crystal & space group & system & method & cleavage energy E$_{cl}$ [J/m^2] \\
\hline
2H-tungsten(IV) sulfide & P6$_{3}$/mmc & nanosheet, number of layers: 3 & rev-vdW-DF2 & 0.39 \\